Computed values

Crystal & Case & Functional & Remark & Result \\
\hline
α-cristobalite SiO2(101) with 4.9 single silanols per nm² & reaction O-Si(OEt)3* + NH2 → O-Si(OEt)2(OCHMe)* + NH3 (hydrogen abstraction by a radical; following O-H* + Si(OEt)4 → O-Si(OEt)3* + EtOH; the grafted Si is bonded to one O of the surface), 1.63 nm² cell & transition-state theory on HSE06-D3(BJ)//r²SCAN+rVV10 & not checked against measurements; depends by tenths of an eV on whether the radical is hydrogen-bonded; depends on whether the radical takes a hydrogen bond & log_10 r for barrier crossing from the gas phase (r in s⁻¹ per unoccupied site, p = 1 Torr, T = 100 °C) 2.1; log_10 r for barrier crossing from the gas phase (r in s⁻¹ per unoccupied site, p = 1 Torr, T = 200 °C) 2.3; log_10 r for barrier crossing from the gas phase (r in s⁻¹ per unoccupied site, p = 1 Torr, T = 300 °C) 2.5; log_10 r for barrier crossing from the gas phase (r in s⁻¹ per unoccupied site, p = 1 Torr, T = 400 °C) 2.6; log10 of the first-order rate constant in s⁻¹ for barrier crossing from the adsorbed state at 100 °C 8.6; log10 of the first-order rate constant in s⁻¹ for barrier crossing from the adsorbed state at 200 °C 9.0 \\
H-covered Ge(110) with one adatom bound to each topmost Ge & etch step (*Ge)(*GeH)2Ge(CH3) + HCl(g) → (*Ge)(*GeH)GeCl(CH3) + *GeH2 (HCl breaking the Ge-Ge chain bond), computational cell spanning 1.36 nm² in the surface plane & transition-state theory on HSE06-D3(BJ)//r²SCAN+rVV10 with a ωB97M-V cluster correction & r2SCAN+rVV10 missed its lab check on barriers; a lower path may exist & common logarithm of the rate in s⁻¹ per empty site for crossing the barrier from the gas at 1 Torr and 25 °C -26.9; common logarithm of the rate in s⁻¹ per empty site for crossing the barrier from the gas at 1 Torr and 250 °C -13.8; common logarithm of the rate in s⁻¹ per empty site for crossing the barrier from the gas at 1 Torr and 600 °C -6.7; base-10 logarithm of the first-order rate constant in s⁻¹ for reaction of the adsorbed reactant at 25 °C -19.8 \\
(100) silicon with a 2×1 dimer reconstruction and every dimer atom singly I-terminated & etch step (*Si)2(*SiI)SiI + H2O(g) → (*Si)2(*SiI)Si(OH) + HI(g) (H2O replacing I), computational cell spanning 1.18 nm² in the surface plane & transition-state theory on rev-vdW-DF2//r²SCAN+rVV10 & r2SCAN+rVV10 missed its lab check on barriers; a higher saddle may lie on the way; includes the strain of a crowded layer & common logarithm of the rate in s⁻¹ per empty site for crossing the barrier from the gas at 1 Torr and 25 °C -10.8; common logarithm of the rate in s⁻¹ per empty site for crossing the barrier from the gas at 1 Torr and 250 °C -5.6; common logarithm of the rate in s⁻¹ per empty site for crossing the barrier from the gas at 1 Torr and 600 °C -2.7; base-10 logarithm of the first-order rate constant in s⁻¹ for reaction of the adsorbed reactant at 25 °C -5.0; base-10 logarithm of the first-order rate constant in s⁻¹ for reaction of the adsorbed reactant at 250 °C 1.0 \\